DFT results

Crystal; Case; Functional; E_vac − EF [eV]
AlAs; thin (001)-oriented layer, about 8 Å thick, with B for the outermost Al; PBE; 5.3
L10 TiGa; (1 1 0) face, 15.7 Å film; PBEsol; 4.1
Zr2CS MAX phase; (11-20) face, 5.1 Å film; revPBE; 3.0
CdCl2-type CoCl2; freestanding sheet, 4 layers; LDA; 6.4